[DFT (r2SCAN)] V_Ge near the SiO2/Si0.5Ge0.5(001) interface with Si0.5Ge0.5 coherently strained to Si, 9.0 Å into the Si0.5Ge0.5 from interface 2, site bonded to 2 Ge and 2 Si, Fermi level set to the Si0.5Ge0.5 valence-band maximum, relative to Ge (remark: one site in one model; a nearby site is lower; a lower state of another sort isn't counted; not converged with the cell's size; not checked against measurements): ΔHf (q = -2) = 3.46 eV
[HISS] interstitial C near the interface of SiO2 on 4H-SiC(11-20), 0.7 Å into the amorphous SiO2 from interface 2, bonded to 1 C + 1 O at charge +2, bonded to 1 O + 2 Si at charge -2, Fermi level at the VBM of 4H-SiC, against graphite (remark: one site in one model; includes a wider rearrangement of the stack; not checked against measurements): ΔHf (q = +1) = 1.00 eV, ΔHf (q = 0) = 1.52 eV, ΔHf (q = -1) = 4.94 eV